[detailed balance with unit sticking on rev-vdW-DF2] Al(CH3CH(CH2)CH3)2(CH2CHCH2) adsorbed on Al/Ir-terminated IrAl(110) (remark: this method missed its lab check on binding energies; a pose with a barely broken bond is lower; some starts fell apart, so it may be short-lived): log10 of the desorption rate constant in s⁻¹ (200 °C) = -10.2, log10 of the desorption rate constant in s⁻¹ (300 °C) = -4.8, log10 of the desorption rate constant in s⁻¹ (400 °C) = -1.1